Calculated properties

MgSe (Cm) by r²SCAN -> theoretical bandgap energy 3.34 eV; vs experiment: MgSe (zinc blende, F-43m): band gap 4.05 eV (300 K)
GaAlNSb (Pmn21) by r²SCAN (remark: doubtful: it relaxed to a cell whose proportions differ from the given one's by over 8%) -> bulk modulus 38 GPa
2H-SiC (P6_3mc), ε_[1-100] = +1.2%, uniaxial by evGW0@r2SCAN -> theoretical smallest direct gap 5.154 eV; vs experiment: unstrained SiC (3C, F-43m): smallest direct gap 6.0 eV (298 K)
Ca2RhZn3 (R-3m) by GGA-PBEsol -> C33 140.5 GPa, C44 39.97 GPa, Drude ħω_p (rms average over x, y and z) 4.436 eV, bare in-plane plasma frequency ωp,ab 4.826 eV, unscreened plasma frequency along c 3.530 eV, direction-averaged ρλ 12.82 10⁻¹⁶ Ω m²